Compound	Symmetry	Method	Average Sr-site bond length (7 nearest neighbors) [Å]
Sr3La3AlGa2Si3	C2	r2SCAN	3.315